Computed values

GGA-PBEsol run on Sn7SSe5Te in R3m finished: shear modulus (Hill average) = 31.10 GPa, Young's modulus (Hill average) = 78.44 GPa, elastic constant C11 = 95.41 GPa, elastic constant C12 = 28.18 GPa, elastic constant C13 = 42.27 GPa, elastic constant C33 = 76.58 GPa
EAM (force field) run on Co5Al3 in Im-3m finished: shear modulus (Hill average) = 48.05 GPa, Young's modulus (Hill average) = 130.9 GPa, elastic constant C11 = 182.6 GPa, elastic constant C12 = 145.5 GPa, elastic constant C44 = 88.96 GPa, Poisson's ratio (Hill average) = 0.362